Calculated properties

* TiZr2Pt in Ama2, on the lattice of TiNb2Pt: r2SCAN ρ(300 K) 56.3 μΩ-cm
* YSc$_3$C$_2$Se$_2$ in P3m1, trigonal: PBEsol (remark: doubtful) ρ(300 K) 70.1 μΩ-cm
* Mo$_2$RuCu in Cmmm, orthorhombic: PBEsol ρ(300 K) 15.5 μΩ-cm
* Ca$_4$CuZn in P4/mmm, tetragonal, fixed Ca$_4$AuZn cell: r2SCAN ρ(300 K) 21.0 μΩ-cm